Simulation summary

Within PBEsol on HSE06 geometries, Sn on the Hf site adjacent to Nb on the Hf site in baddeleyite-type hafnium(IV) oxide (charge -2, spin 1/2, about C1 symmetry, nucleus: O with 3 Hf at 2.07 to 2.32 Å and 1 Nb at 2.27 Å, 2.27 Å from the atom with the most spin) is found to have an isotropic ¹⁷O hyperfine coupling a of 0.26 MHz, an axial ¹⁷O hyperfine coupling b (A∥ = a + 2b) of -3.50 MHz and a net spin on the atom (in its Voronoi cell) of 0.036 electrons.